Calculated properties

Compound & Space group & Case & Functional & Remark & Highest optical phonon frequency at Γ [cm-1] \\
\hline
Rh₃Pt₃Au₂Zn₄ intermetallic & I4/mmm, tetragonal & - & SevenNet-0 (machine-learned potential) & without LO-TO splitting & 203 \\
barium aluminum sulfide (BaAl₂S₄) & Cccm, orthorhombic & - & PBEsol & without LO-TO splitting & 509 \\
ZrAg₅ intermetallic & P6̄2m, hexagonal & - & PET-OMAD-S (machine-learned potential) & without LO-TO splitting & 188 \\
YClBr₂ & C2/m, monoclinic & - & PET-MAD-S 1.6+D3(BJ) (machine-learned potential) & without LO-TO splitting & 263 \\
Sr2SnO4 & Cmce & at 10 GPa & MACE-MPA-0 (machine-learned potential) & without LO-TO splitting & 816 \\
indium gallium selenide (InGa₂Se₂) & R3m, rhombohedral & - & HSE06 & without LO-TO splitting & 188 \\
Sc2Ti4C3 & C2/m & - & PET-MAD-S 1.6 (machine-learned potential) & without LO-TO splitting & 622 \\
HfRuFe₄ intermetallic & F4̄3m, cubic & - & HSE06 & without LO-TO splitting & 397 \\